Simulation summary

## tetragonal Cu₅S₈Ta₂ (I4̄m2)
r2SCAN+rVV10 results
D_calc: 5.36 g/cm³
formation energy ΔE_cp relative to the most competing phases: 37 meV atom⁻¹
cohesive energy: 4.81 eV/atom
total density of states (TDOS) at E_F: 0.51 per eV per atom

## tetragonal KOH·2H₂O (P4₂mc)
r2SCAN+rVV10 results
D_calc: 2.00 g/cm³
formation energy ΔE_cp relative to the most competing phases: 36 meV atom⁻¹
cohesive energy: 3.57 eV/atom

## orthorhombic CrLiMnO₄ (Imma)
r2SCAN+U results
D_calc: 4.30 g/cm³
formation energy ΔE_cp relative to the most competing phases: -44 meV atom⁻¹

## half-Heusler lithium zinc antimonide
r2SCAN+rVV10 results
D_calc: 5.12 g/cm³
formation energy ΔE_cp relative to the most competing phases: 15 meV atom⁻¹
cohesive energy: 2.46 eV/atom
measured: LiZnSb (GaGeLi type, P63mc): density 5.222 g/cm³

## NiMnS2 (Pmma)
DFT-r2SCAN results
D_calc: 4.77 g/cm³
formation energy ΔE_cp relative to the most competing phases: 41 meV atom⁻¹
cohesive energy: 4.21 eV/atom

## NaCo3O6 (Cm)
DFT-PBEsol results
D_calc: 4.33 g/cm³
total density of states (TDOS) at E_F: 0.78 per eV per atom

## hexagonal MnO₃Ra (P6₃/mmc)
r2SCAN+U results
D_calc: 7.54 g/cm³

## monoclinic Pt₃Sb₂Ti₃Zn (Cc)
DFT-r2SCAN results
D_calc: 10.01 g/cm³
formation energy ΔE_cp relative to the most competing phases: -30 meV atom⁻¹
cohesive energy: 5.05 eV/atom

## cubic Bi₂Pd₃S₂ (I2₁3)
r2SCAN+rVV10 results
D_calc: 9.20 g/cm³
formation energy ΔE_cp relative to the most competing phases: 1 meV atom⁻¹
cohesive energy: 3.91 eV/atom
total density of states (TDOS) at E_F: 0.22 per eV per atom

## hexagonal Ac₃AsLa₂Sb₃ (P6₃/mcm)
DFT-r2SCAN results
D_calc: 7.64 g/cm³
formation energy ΔE_cp relative to the most competing phases: 81 meV atom⁻¹
cohesive energy: 4.56 eV/atom
total density of states (TDOS) at E_F: 0.45 per eV per atom

## tetragonal CaLi₂O₇Os₂ (I4/mmm)
DFT-r2SCAN results
D_calc: 6.87 g/cm³
formation energy ΔE_cp relative to the most competing phases: 62 meV atom⁻¹
cohesive energy: 5.22 eV/atom

## orthorhombic FeH₄Sc (Cmcm)
DFT-r2SCAN results
D_calc: 4.09 g/cm³
formation energy ΔE_cp relative to the most competing phases: 42 meV atom⁻¹
cohesive energy: 3.37 eV/atom
total density of states (TDOS) at E_F: 0.15 per eV per atom

## hexagonal potassium carbonate
DFT-PBE results
D_calc: 2.22 g/cm³
formation energy ΔE_cp relative to the most competing phases: 7 meV atom⁻¹
cohesive energy: 4.93 eV/atom
measured: K2CO3 (P21/c): density 2.4 g/cm³

## cubic BaPtTe (P2₁3)
DFT-r2SCAN results
D_calc: 8.35 g/cm³
formation energy ΔE_cp relative to the most competing phases: 264 meV atom⁻¹
cohesive energy: 4.48 eV/atom

## cubic antiperovskite Ba₃BiN
DFT-PBE results
D_calc: 6.12 g/cm³
cohesive energy: 3.47 eV/atom
total density of states (TDOS) at E_F: 0.05 per eV per atom

## orthorhombic AgAlLu (Pnma)
DFT-r2SCAN results
D_calc: 8.45 g/cm³
formation energy ΔE_cp relative to the most competing phases: 28 meV atom⁻¹
cohesive energy: 4.00 eV/atom
total density of states (TDOS) at E_F: 0.44 per eV per atom

## Mn4FeIr (P4/mmm)
DFT-r2SCAN results
D_calc: 9.61 g/cm³
formation energy ΔE_cp relative to the most competing phases: 77 meV atom⁻¹
cohesive energy: 4.28 eV/atom
total density of states (TDOS) at E_F: 0.44 per eV per atom

## Sr7Fe2Se10 (C2/m)
DFT-r2SCAN results
D_calc: 4.54 g/cm³
cohesive energy: 4.27 eV/atom

## monoclinic Co₂MnNiSc₂ (C2/m)
DFT-r2SCAN results
D_calc: 6.26 g/cm³
formation energy ΔE_cp relative to the most competing phases: 8 meV atom⁻¹
cohesive energy: 4.55 eV/atom
total density of states (TDOS) at E_F: 0.50 per eV per atom

## monoclinic Cu₄NiO₅ (C2)
DFT-r2SCAN results
D_calc: 6.61 g/cm³
formation energy ΔE_cp relative to the most competing phases: 48 meV atom⁻¹
cohesive energy: 4.25 eV/atom

## α-lanthanum metaborate
DFT-r2SCAN results
D_calc: 4.20 g/cm³
formation energy ΔE_cp relative to the most competing phases: 2 meV atom⁻¹
cohesive energy: 6.93 eV/atom
measured: density 4.219 g/cm³ (single crystal, calculated from X-ray cell)

## tetragonal Co₃La₄O₁₀
r2SCAN+U results
D_calc: 7.25 g/cm³
formation energy ΔE_cp relative to the most competing phases: 42 meV atom⁻¹
total density of states (TDOS) at E_F: 0.08 per eV per atom

## Mg5AsN2I (P4/mmm)
DFT-PBE results
D_calc: 3.58 g/cm³
formation energy ΔE_cp relative to the most competing phases: 143 meV atom⁻¹
cohesive energy: 3.13 eV/atom

## BaLaCuS3 (Cmcm)
DFT-PBE results
D_calc: 4.74 g/cm³
cohesive energy: 4.88 eV/atom